DFT results

With DD-r2SCANH, we obtain for AuKSe2 in P4/mbm, no. 127 a theoretical smallest direct gap of 2.019 eV.

Calculations on SeOH2 in Pca21 (at 1.5 GPa) with LDA yield a theoretical smallest direct gap of 2.013 eV.

With HSE06+D3, we obtain for C7H6FN3O4S2 in P1 a theoretical smallest direct gap of 4.733 eV.

Calculations on I2La2Sn in R-3m, no. 166 with LDA+SOC (remark: doubtful: the gap is so narrow that the bands may be crossed or inverted) yield a theoretical smallest direct gap of 0.287 eV.